Calculated properties

formula  space group  theory  result
trigonal Ba3 Bi1 O9 Sb2  P-3m1  r2SCAN meta-GGA  Drude plasma energy ħΩ_p 2.10 eV; root-mean-square Fermi velocity 3.51 ×10⁵ m/s; interconnect figure of merit ρλ 44.6 ×10⁻¹⁶ Ω m²; lowest plasma frequency ω<sub>p</sub> 1.44 eV; Drude plasma energy (maximum over directions) 2.37 eV; resistivity–mean free path product along the best axis 37.5 ×10⁻¹⁶ Ω m²
V4WCr3  Pmmm  r2SCAN meta-GGA  Drude plasma energy ħΩ_p 5.56 eV; root-mean-square Fermi velocity 4.20 ×10⁵ m/s; interconnect figure of merit ρλ 7.41 ×10⁻¹⁶ Ω m²; lowest plasma frequency ω<sub>p</sub> 4.64 eV; Drude plasma energy (maximum over directions) 6.52 eV; resistivity–mean free path product along the best axis 5.32 ×10⁻¹⁶ Ω m²
SrRhO3  I4/mcm  r2SCAN meta-GGA  Drude plasma energy ħΩ_p 2.13 eV; root-mean-square Fermi velocity 2.52 ×10⁵ m/s; interconnect figure of merit ρλ 30.4 ×10⁻¹⁶ Ω m²; lowest plasma frequency ω<sub>p</sub> 1.80 eV; Drude plasma energy (maximum over directions) 2.68 eV; resistivity–mean free path product along the best axis 21.5 ×10⁻¹⁶ Ω m²
tetragonal Cu1 Pt2 Zr1  P4/mmm  r2SCAN meta-GGA  Drude plasma energy ħΩ_p 4.99 eV; root-mean-square Fermi velocity 7.78 ×10⁵ m/s; interconnect figure of merit ρλ 15.9 ×10⁻¹⁶ Ω m²; lowest plasma frequency ω<sub>p</sub> 3.82 eV; Drude plasma energy (maximum over directions) 5.48 eV; resistivity–mean free path product along the best axis 12.7 ×10⁻¹⁶ Ω m²
hexagonal Fe1 Sc6 Sn2  P-62m  r2SCAN meta-GGA  Drude plasma energy ħΩ_p 1.73 eV; root-mean-square Fermi velocity 3.19 ×10⁵ m/s; interconnect figure of merit ρλ 56.1 ×10⁻¹⁶ Ω m²; lowest plasma frequency ω<sub>p</sub> 0.90 eV; Drude plasma energy (maximum over directions) 2.72 eV; resistivity–mean free path product along the best axis 24.2 ×10⁻¹⁶ Ω m²
tetragonal Br12 Rb4 Rh1 Sb1  P4/mmm  r2SCAN+rVV10  Drude plasma energy ħΩ_p 0.65 eV; root-mean-square Fermi velocity 1.65 ×10⁵ m/s; interconnect figure of merit ρλ 210 ×10⁻¹⁶ Ω m²; lowest plasma frequency ω<sub>p</sub> 0.50 eV; Drude plasma energy (maximum over directions) 0.72 eV; resistivity–mean free path product along the best axis 168 ×10⁻¹⁶ Ω m²
cubic In12 Mg17  I-43m  r2SCAN meta-GGA  Drude plasma energy ħΩ_p 4.00 eV; root-mean-square Fermi velocity 6.42 ×10⁵ m/s; interconnect figure of merit ρλ 21.8 ×10⁻¹⁶ Ω m²
Fe4Pd15Zn  P4/mmm  r2SCAN meta-GGA  Drude plasma energy ħΩ_p 5.02 eV; root-mean-square Fermi velocity 4.80 ×10⁵ m/s; interconnect figure of merit ρλ 12.6 ×10⁻¹⁶ Ω m²; lowest plasma frequency ω<sub>p</sub> 4.90 eV; Drude plasma energy (maximum over directions) 5.08 eV; resistivity–mean free path product along the best axis 11.8 ×10⁻¹⁶ Ω m²
SrCu2GeSi  I4mm  r2SCAN meta-GGA  Drude plasma energy ħΩ_p 5.88 eV; root-mean-square Fermi velocity 8.79 ×10⁵ m/s; interconnect figure of merit ρλ 12.7 ×10⁻¹⁶ Ω m²; lowest plasma frequency ω<sub>p</sub> 5.39 eV; Drude plasma energy (maximum over directions) 6.75 eV; resistivity–mean free path product along the best axis 10.3 ×10⁻¹⁶ Ω m²
tetragonal Al5 Ga1 Ti4  P4/m  r2SCAN meta-GGA  Drude plasma energy ħΩ_p 3.25 eV; root-mean-square Fermi velocity 3.36 ×10⁵ m/s; interconnect figure of merit ρλ 16.7 ×10⁻¹⁶ Ω m²; lowest plasma frequency ω<sub>p</sub> 2.89 eV; Drude plasma energy (maximum over directions) 3.41 eV; resistivity–mean free path product along the best axis 16.2 ×10⁻¹⁶ Ω m²
cubic As3 La4  I-43d  r2SCAN+rVV10  Drude plasma energy ħΩ_p 2.26 eV; root-mean-square Fermi velocity 2.24 ×10⁵ m/s; interconnect figure of merit ρλ 22.6 ×10⁻¹⁶ Ω m²
MAB phase Mo<sub>2</sub>AlB<sub>2</sub>  -  r2SCAN meta-GGA  Drude plasma energy ħΩ_p 4.94 eV; root-mean-square Fermi velocity 5.24 ×10⁵ m/s; interconnect figure of merit ρλ 11.0 ×10⁻¹⁶ Ω m²; lowest plasma frequency ω<sub>p</sub> 2.85 eV; Drude plasma energy (maximum over directions) 6.83 eV; resistivity–mean free path product along the best axis 5.94 ×10⁻¹⁶ Ω m²
Ba2Al2Sb3  C2/m  r2SCAN+rVV10  Drude plasma energy ħΩ_p 1.79 eV; root-mean-square Fermi velocity 4.03 ×10⁵ m/s; interconnect figure of merit ρλ 72.2 ×10⁻¹⁶ Ω m²; lowest plasma frequency ω<sub>p</sub> 0.79 eV; Drude plasma energy (maximum over directions) 2.79 eV; resistivity–mean free path product along the best axis 33.6 ×10⁻¹⁶ Ω m²
hexagonal Au6 Mg1 Zn6  P6/mmm  r2SCAN meta-GGA  Drude plasma energy ħΩ_p 6.03 eV; root-mean-square Fermi velocity 9.17 ×10⁵ m/s; interconnect figure of merit ρλ 13.5 ×10⁻¹⁶ Ω m²; lowest plasma frequency ω<sub>p</sub> 5.72 eV; Drude plasma energy (maximum over directions) 6.62 eV; resistivity–mean free path product along the best axis 12.5 ×10⁻¹⁶ Ω m²
hexagonal C1 Ge1 Ti1 V1  P-6m2  r2SCAN meta-GGA  Drude plasma energy ħΩ_p 3.96 eV; root-mean-square Fermi velocity 3.85 ×10⁵ m/s; interconnect figure of merit ρλ 13.5 ×10⁻¹⁶ Ω m²; lowest plasma frequency ω<sub>p</sub> 3.03 eV; Drude plasma energy (maximum over directions) 4.35 eV; resistivity–mean free path product along the best axis 11.2 ×10⁻¹⁶ Ω m²
monoclinic Ag3 Br2 F6 Tc1  C2/m  r2SCAN meta-GGA  Drude plasma energy ħΩ_p 1.18 eV; root-mean-square Fermi velocity 1.35 ×10⁵ m/s; interconnect figure of merit ρλ 54.5 ×10⁻¹⁶ Ω m²; lowest plasma frequency ω<sub>p</sub> 0.69 eV; Drude plasma energy (maximum over directions) 1.51 eV; resistivity–mean free path product along the best axis 37.5 ×10⁻¹⁶ Ω m²
orthorhombic Ba2 In1 Mn1 Se5  Cmc2<sub>1</sub>  r2SCAN+rVV10  Drude plasma energy ħΩ_p 1.08 eV; root-mean-square Fermi velocity 2.07 ×10⁵ m/s; interconnect figure of merit ρλ 91.3 ×10⁻¹⁶ Ω m²; lowest plasma frequency ω<sub>p</sub> 0.41 eV; Drude plasma energy (maximum over directions) 1.64 eV; resistivity–mean free path product along the best axis 40.6 ×10⁻¹⁶ Ω m²
trigonal As1 Cd1 Ir1 O6  P-31c  r2SCAN meta-GGA  Drude plasma energy ħΩ_p 0.74 eV; root-mean-square Fermi velocity 1.30 ×10⁵ m/s; interconnect figure of merit ρλ 126 ×10⁻¹⁶ Ω m²; lowest plasma frequency ω<sub>p</sub> 0.06 eV; Drude plasma energy (maximum over directions) 0.91 eV; resistivity–mean free path product along the best axis 84.0 ×10⁻¹⁶ Ω m²
tetragonal Zn12 Zr1  I4/mmm  r2SCAN meta-GGA  Drude plasma energy ħΩ_p 5.29 eV; root-mean-square Fermi velocity 7.69 ×10⁵ m/s; interconnect figure of merit ρλ 15.4 ×10⁻¹⁶ Ω m²; lowest plasma frequency ω<sub>p</sub> 4.82 eV; Drude plasma energy (maximum over directions) 6.11 eV; resistivity–mean free path product along the best axis 11.4 ×10⁻¹⁶ Ω m²
Zr2Al4C5  R-3m  r2SCAN meta-GGA  Drude plasma energy ħΩ_p 2.32 eV; root-mean-square Fermi velocity 3.71 ×10⁵ m/s; interconnect figure of merit ρλ 40.1 ×10⁻¹⁶ Ω m²; lowest plasma frequency ω<sub>p</sub> 1.06 eV; Drude plasma energy (maximum over directions) 2.74 eV; resistivity–mean free path product along the best axis 30.2 ×10⁻¹⁶ Ω m²
tetragonal Ce1 Co1 H1 P1  P4/nmm  r2SCAN meta-GGA  Drude plasma energy ħΩ_p 2.33 eV; root-mean-square Fermi velocity 1.82 ×10⁵ m/s; interconnect figure of merit ρλ 26.7 ×10⁻¹⁶ Ω m²; lowest plasma frequency ω<sub>p</sub> 2.29 eV; Drude plasma energy (maximum over directions) 2.41 eV; resistivity–mean free path product along the best axis 24.3 ×10⁻¹⁶ Ω m²
SrMg6Ag2  P4/mmm  r2SCAN meta-GGA  Drude plasma energy ħΩ_p 6.20 eV; root-mean-square Fermi velocity 9.18 ×10⁵ m/s; interconnect figure of merit ρλ 12.1 ×10⁻¹⁶ Ω m²; lowest plasma frequency ω<sub>p</sub> 5.05 eV; Drude plasma energy (maximum over directions) 6.71 eV; resistivity–mean free path product along the best axis 10.4 ×10⁻¹⁶ Ω m²
tetragonal Nb2 Ta5  I4/mmm  r2SCAN meta-GGA  Drude plasma energy ħΩ_p 7.83 eV; root-mean-square Fermi velocity 5.75 ×10⁵ m/s; interconnect figure of merit ρλ 4.84 ×10⁻¹⁶ Ω m²; lowest plasma frequency ω<sub>p</sub> 7.04 eV; Drude plasma energy (maximum over directions) 8.20 eV; resistivity–mean free path product along the best axis 4.33 ×10⁻¹⁶ Ω m²
tetragonal As1 Mg2 Ru2  P4/mbm  r2SCAN meta-GGA  Drude plasma energy ħΩ_p 3.36 eV; root-mean-square Fermi velocity 5.05 ×10⁵ m/s; interconnect figure of merit ρλ 23.5 ×10⁻¹⁶ Ω m²; lowest plasma frequency ω<sub>p</sub> 2.53 eV; Drude plasma energy (maximum over directions) 4.60 eV; resistivity–mean free path product along the best axis 14.2 ×10⁻¹⁶ Ω m²
orthorhombic Ca1 Co2 Pt1 Si2  Imma  r2SCAN meta-GGA  Drude plasma energy ħΩ_p 2.65 eV; root-mean-square Fermi velocity 4.89 ×10⁵ m/s; interconnect figure of merit ρλ 35.9 ×10⁻¹⁶ Ω m²; lowest plasma frequency ω<sub>p</sub> 2.08 eV; Drude plasma energy (maximum over directions) 3.32 eV; resistivity–mean free path product along the best axis 24.8 ×10⁻¹⁶ Ω m²
tetragonal Co2 Ge1 La1 P1  I4mm  r2SCAN meta-GGA  Drude plasma energy ħΩ_p 4.03 eV; root-mean-square Fermi velocity 4.42 ×10⁵ m/s; interconnect figure of merit ρλ 14.8 ×10⁻¹⁶ Ω m²; lowest plasma frequency ω<sub>p</sub> 3.56 eV; Drude plasma energy (maximum over directions) 4.83 eV; resistivity–mean free path product along the best axis 11.0 ×10⁻¹⁶ Ω m²
tetragonal Au2 Rh1 Y1  P4/mmm  r2SCAN meta-GGA  Drude plasma energy ħΩ_p 3.51 eV; root-mean-square Fermi velocity 7.78 ×10⁵ m/s; interconnect figure of merit ρλ 32.7 ×10⁻¹⁶ Ω m²; lowest plasma frequency ω<sub>p</sub> 3.03 eV; Drude plasma energy (maximum over directions) 3.73 eV; resistivity–mean free path product along the best axis 29.2 ×10⁻¹⁶ Ω m²
Ca7Sn3N2  Cmmm  r2SCAN meta-GGA  Drude plasma energy ħΩ_p 1.41 eV; root-mean-square Fermi velocity 4.94 ×10⁵ m/s; interconnect figure of merit ρλ 130 ×10⁻¹⁶ Ω m²; lowest plasma frequency ω<sub>p</sub> 0.53 eV; Drude plasma energy (maximum over directions) 1.90 eV; resistivity–mean free path product along the best axis 73.5 ×10⁻¹⁶ Ω m²
tetragonal Mo2 Ni1 Ti2  I4/mmm  r2SCAN meta-GGA  Drude plasma energy ħΩ_p 4.35 eV; root-mean-square Fermi velocity 4.61 ×10⁵ m/s; interconnect figure of merit ρλ 12.6 ×10⁻¹⁶ Ω m²; lowest plasma frequency ω<sub>p</sub> 3.30 eV; Drude plasma energy (maximum over directions) 4.79 eV; resistivity–mean free path product along the best axis 10.1 ×10⁻¹⁶ Ω m²
tetragonal Ta1 V1 W6  P4/mmm  r2SCAN meta-GGA  Drude plasma energy ħΩ_p 6.45 eV; root-mean-square Fermi velocity 8.17 ×10⁵ m/s; interconnect figure of merit ρλ 10.8 ×10⁻¹⁶ Ω m²; lowest plasma frequency ω<sub>p</sub> 6.32 eV; Drude plasma energy (maximum over directions) 6.71 eV; resistivity–mean free path product along the best axis 10.1 ×10⁻¹⁶ Ω m²
monoclinic As5 P1 Y6  C2/m  r2SCAN meta-GGA  Drude plasma energy ħΩ_p 1.73 eV; root-mean-square Fermi velocity 6.10 ×10⁵ m/s; interconnect figure of merit ρλ 102 ×10⁻¹⁶ Ω m²; lowest plasma frequency ω<sub>p</sub> 1.73 eV; Drude plasma energy (maximum over directions) 1.74 eV; resistivity–mean free path product along the best axis 101 ×10⁻¹⁶ Ω m²
Cr4Mn2Al3C3  C2/c  r2SCAN meta-GGA  Drude plasma energy ħΩ_p 1.42 eV; root-mean-square Fermi velocity 1.75 ×10⁵ m/s; interconnect figure of merit ρλ 50.0 ×10⁻¹⁶ Ω m²; lowest plasma frequency ω<sub>p</sub> 0.59 eV; Drude plasma energy (maximum over directions) 1.71 eV; resistivity–mean free path product along the best axis 36.0 ×10⁻¹⁶ Ω m²